First-principles data

According to r2SCAN+rVV10, P21/c La2SiO5(010) on F-43m Li2AgSb(110) has a separation work of 1.15 J/m², a shortest film–substrate distance of 1.90 Å and a potential step due to the interface dipole of -1.92 eV.
At the r2SCAN+rVV10 level, F-43m BN(110) on Pnma ScAlO3(001) shows a separation work of 1.79 J/m², a shortest film–substrate distance of 1.50 Å and a potential step due to the interface dipole of 1.35 eV.
At the r2SCAN+rVV10 level, the TiN(001)/WC-terminated W2C(110) interface shows an ideal work of separation (W_sep) of 2.64 J/m², a min(W_sep, 2γ_metal) of 2.64 J/m², a contact angle of 61 deg and a film–substrate separation of 1.99 Å.
According to r2SCAN+rVV10, PbS(100) [Fm-3m]/CdS(100) [F-43m] has a separation work of 0.64 J/m², a shortest film–substrate distance of 2.64 Å and a potential step due to the interface dipole of -0.39 eV.
According to r2SCAN+rVV10, Pnma Sb2Se3(100) on Im-3 IrP3(110) has a separation work of 0.88 J/m², a shortest film–substrate distance of 2.30 Å and a potential step due to the interface dipole of 0.43 eV.
At the r2SCAN+rVV10 level, Pnma Sr2Si(001) on P42/mmc PtS(112) shows a separation work of 2.27 J/m², a shortest film–substrate distance of 2.41 Å and a potential step due to the interface dipole of -2.84 eV.
According to r2SCAN+rVV10, PrMg(110) [Pm-3m]/Sr2GeSe4(100) [Ama2] (remark: this method failed a lab check: work of separation) has a separation work of 1.74 J/m².
At the r2SCAN+rVV10 level, PtCoO2(0001) [R-3m]/Ba3GeO(010) [Pnma] (remark: this method failed a lab check: work of separation) shows a separation work of 2.55 J/m².
At the r2SCAN+rVV10 level, Cmcm NbB(010) on P-6m2 NbN(10-10) shows a separation work of 3.88 J/m², a shortest film–substrate distance of 2.02 Å and a work function difference (NbB minus NbN) of -1.56 eV.
At the r2SCAN+rVV10 level, the Ag(001)/Ta2O5(100) interface (remark: this method failed a lab check: a work of adhesion's change between two substrates) shows an ideal work of separation (W_sep) of 0.71 J/m², a min(W_sep, 2γ_metal) of 0.71 J/m² and a contact angle of 117 deg.
At the r2SCAN+rVV10 level, the Co(0001)/Pd-terminated PdCoO2(0001) interface shows an ideal work of separation (W_sep) of 4.56 J/m², a min(W_sep, 2γ_metal) of 4.56 J/m², a contact angle of 38 deg and a film–substrate separation of 2.16 Å.
At the r2SCAN+rVV10 level, Hf5Te4(110) [I4/m]/Sb2S3(100) [Pnma] (remark: this method failed a lab check: work of separation) shows a separation work of 0.69 J/m².
At the r2SCAN+rVV10 level, Fm-3m YN(100) on F-43m Li2AgSb(100) shows a separation work of 1.14 J/m², a shortest film–substrate distance of 1.98 Å and a potential step due to the interface dipole of -0.48 eV.
According to r2SCAN+rVV10, NdAlO3(11-20) [R-3c]/GeTe(11-20) [R3m] has a separation work of 0.61 J/m², a shortest film–substrate distance of 2.01 Å and a potential step due to the interface dipole of -0.51 eV.
According to r2SCAN+rVV10, HfRu(111) [Pm-3m]/CrB4(101) [Pnnm] has a separation work of 4.00 J/m², a shortest film–substrate distance of 2.01 Å and a work function difference (HfRu minus CrB4) of -1.13 eV.
According to r2SCAN+rVV10, TiAlN2(001) [P4/mmm] [rock salt (100)]/Bi4Te3(10-11) [R-3m] (remark: this method failed a lab check: work of separation) has a separation work of 1.26 J/m².
According to r2SCAN+rVV10, MoO2(100) [P42/mnm]/MoTe2(001) [P21/m] has a separation work of 0.29 J/m², a shortest film–substrate distance of 3.07 Å and a work function difference (MoO2 minus MoTe2) of 1.62 eV.
At the r2SCAN+rVV10 level, PrPt2(100) [Fd-3m]/Cu(100) [Fm-3m] shows a separation work of 2.96 J/m², a shortest film–substrate distance of 2.51 Å and a work function difference (PrPt2 minus Cu) of -0.37 eV.
At the r2SCAN+rVV10 level, Fm-3m ErSb(100) on P-3m1 HfS2(0001) (remark: this method failed a lab check: work of separation) shows a separation work of 0.46 J/m².
According to r2SCAN+rVV10, Ta(110) [Im-3m]/CaF2(111) [Fm-3m] (remark: this method failed a lab check: work of separation) has a separation work of 0.59 J/m².
According to r2SCAN+rVV10, P63/mmc AuSn(10-11) on I-42d CuAlSe2(110) (remark: this method failed a lab check: work of separation) has a separation work of 0.79 J/m².
At the r2SCAN+rVV10 level, Pnma Ni2Si(100) on Pnma BaSi2O5(100) (remark: this method failed a lab check: work of separation) shows a separation work of 0.74 J/m².
According to r2SCAN+rVV10, I4/mmm TiAl3(001) on Fm-3m NaBr(100) (remark: this method failed a lab check: work of separation) has a separation work of 0.36 J/m².
At the r2SCAN+rVV10 level, CaF2(111) [Fm-3m]/BaMg2As2(0001) [P-3m1] shows a separation work of 0.55 J/m², a shortest film–substrate distance of 1.94 Å and a potential step due to the interface dipole of -0.48 eV.
According to r2SCAN+rVV10, the Ni(001)/VC(001) interface has an ideal work of separation (W_sep) of 3.59 J/m², a min(W_sep, 2γ_metal) of 3.59 J/m², a contact angle of 77 deg and a film–substrate separation of 1.05 Å.
According to r2SCAN+rVV10, HfIr3(111) [Pm-3m]/TaB2(0001) [P6/mmm] has a separation work of 5.88 J/m², a shortest film–substrate distance of 2.55 Å and a work function difference (HfIr3 minus TaB2) of 0.10 eV.
At the r2SCAN+rVV10 level, ErMg(110) [Pm-3m]/InVO4(011) [Cmcm] (remark: this method failed a lab check: work of separation) shows a separation work of 3.05 J/m².
According to r2SCAN+rVV10, ZnTiO3(10-14) [R-3]/InP(110) [F-43m] has a separation work of 0.38 J/m², a shortest film–substrate distance of 1.68 Å and a potential step due to the interface dipole of 0.43 eV.
According to r2SCAN+rVV10, Fm-3m ScAs(100) on I4/mmm Ba3In2O6(001) (remark: this method failed a lab check: work of separation) has a separation work of 0.84 J/m².
According to r2SCAN+rVV10, Co2MnAl(110) [Fm-3m]/PdTe(10-10) [P63/mmc] has a separation work of 2.58 J/m², a shortest film–substrate distance of 2.46 Å and a work function difference (Co2MnAl minus PdTe) of -0.24 eV.
According to r2SCAN+rVV10, I4/mmm MoSi2(101) on Pnma LaAsTe(001) (remark: this method failed a lab check: work of separation) has a separation work of 1.29 J/m².
At the r2SCAN+rVV10 level, RuO2(110) [P42/mnm]/ZrSiO4(100) [I41/amd] (remark: this method failed a lab check: work of separation) shows a separation work of 0.86 J/m².